Simulation summary

formula	symmetry	system	theory	volume per atom [Å3/atom]
TiSi2N4	R3m	-	GGA-PBEsol	9.2
GeSi2N4	Pm	uniaxially strained by +1% along [010]	PET-OMat-S (machine-learned potential)	11.3
molybdenum rhenium sulfide (Mo3ReS8)	P-6m2	uniaxially strained by +2% along [11-20]	PBE+D3(BJ)	17.3
indium gallium antimonide (InGaSb2)	P3m1	uniaxially strained by -2% along [11-20]	GGA-PBEsol	31.3